According to HISS, a (110)-oriented slab of SnCsS3 (thickness t ≈ 7 Å) has a valence band maximum below the vacuum level of 6.15 eV.
According to SOGGA11, TiMo5Al2 (R-3m) has a DOS near EF (about ±0.4 eV) of 1.143 states/eV per atom.